{"formula": "ZrAg₂Ga", "sg": "I4/mmm, no. 139", "xc": "PET-OMAD-S (machine-learned potential)", "volume per atom [Å^3/atom]": 17.7}
{"formula": "YV₂Ge₂", "sg": "I4/mmm, no. 139", "xc": "PET-OMat-S (machine-learned potential)", "volume per atom [Å^3/atom]": 17.5}
{"formula": "Si4GeC3", "sg": "P-43m", "xc": "TM", "volume per atom [Å^3/atom]": 12.5}
{"formula": "Al₃BP₄", "sg": "R3m, no. 160", "xc": "PBE0", "volume per atom [Å^3/atom]": 18.2}
{"formula": "Rb2PbCd2Se4", "sg": "C2/m", "xc": "r²SCAN", "volume per atom [Å^3/atom]": 31.6}
{"formula": "LiLa₂O₃H", "sg": "Immm, no. 71", "xc": "HSE", "volume per atom [Å^3/atom]": 12.3}
{"formula": "Ta₂V₂CN₃", "sg": "P3m1, no. 156", "xc": "r²SCAN", "volume per atom [Å^3/atom]": 9.9}
{"formula": "CaAgZn₂", "sg": "R3̄m, no. 166", "xc": "r²SCAN+SOC", "volume per atom [Å^3/atom]": 21.3}
{"formula": "Tl₂SBr₂Cl₄", "sg": "I4/mmm, no. 139", "xc": "LC-ωPBE", "volume per atom [Å^3/atom]": 27.9}
{"formula": "ZrRh₂Cu", "sg": "P4/mmm, no. 123", "xc": "r²SCAN", "volume per atom [Å^3/atom]": 14.8}
{"formula": "Hg2SeTe", "sg": "R3m", "case": "+1.5% biaxial strain in the (11-20) plane", "xc": "HISS", "volume per atom [Å^3/atom]": 32.2}
{"formula": "ZrRhPdCu", "sg": "Pmmm, no. 47", "xc": "r²SCAN+SOC", "volume per atom [Å^3/atom]": 15.1}
{"formula": "HfZrCO", "sg": "P4/mmm, no. 123", "xc": "OFR2", "volume per atom [Å^3/atom]": 12.1}
{"formula": "delta-Sb₂Te", "xc": "vdW-DF-cx", "volume per atom [Å^3/atom]": 31.7}
{"formula": "Co₂AlGe₂", "sg": "P3̄m1, no. 164", "case": "-1% biaxial strain in the (0001) plane", "xc": "HSEsol+SOC", "volume per atom [Å^3/atom]": 12.5}
{"formula": "H₃SBr", "sg": "R3m, no. 160", "xc": "rVV10", "volume per atom [Å^3/atom]": 15.2}